polar o-phase (Pca21) HfO2 (111) film with 5 layers of metal ions and vacuum on both sides, polar axis c, with 2 × (O replaced by NH) on each face per 45 Å² cell; r²SCAN+rVV10 (remark: not checked against measurements); average bond distance in metal layer 1 counting from the positively polarised surface 2.131 Å; average bond distance in metal layer 2 counting from the positively polarised surface 2.122 Å; average bond distance in metal layer 3 counting from the positively polarised surface 2.128 Å; average bond distance in metal layer 4 counting from the positively polarised surface 2.143 Å; average bond distance in metal layer 5 counting from the positively polarised surface 2.113 Å